DFT results

Q: What does PET-OMat-S (machine-learned potential) give for the (001) facet of C54-titanium disilicide (t_film = 6.3 Å)?
A: The surface energy γ is 1.72 J m⁻².

Task: estimate the r2SCAN result for a substitutional Bi impurity at the Hg site (Bi_Hg) in tetragonal Cu₂HgBr₄ (copper mercury bromide) (space group I-42m) (1 out of 5) (remark: doubtful).
Answer: substitution energy E_sub 0.93 eV

Q: What does PBEsol give for the (100) facet of orthorhombic TiNiGeV (space group Pmn2₁) (t_film = 6.3 Å)?
A: The surface energy γ is 1.98 J m⁻².

Q: What does PBEsol give for the (010) facet of orthorhombic WMo intermetallic (space group Cmmm) (t_film = 6.7 Å)?
A: The D(E) averaged from about 0.2 eV below to about 0.2 eV above EF is 0.926 states/eV per atom.

Q: What does PBE+D3(BJ) give for a sheet of ZnSiCS (space group R3m) (5 layers)?
A: The cleavage energy Ecl is 0.51 J m⁻².

Task: estimate the PBE result for the (010) facet of orthorhombic Fe₃Co intermetallic (space group Cmmm) (t_film = 8.1 Å).
Answer: D(E) averaged from about 0.2 eV below to about 0.2 eV above EF 0.888 states/eV per atom, near-EF spin polarization -52.42 % and largest atomic spin magnetic moment 2.744 Bohr magnetons

Task: estimate the PBEsol result for the (100) surface of TiCd (space group P4/nmm) (10.0 Å film).
Answer: surface energy γ 1.54 J m⁻²

Q: What does PBEsol give for the (001) facet of pyrite iron disulfide (space group Pa-3) (t_film = 8.0 Å) (remark: doubtful)?
A: The electron affinity is 4.50 eV.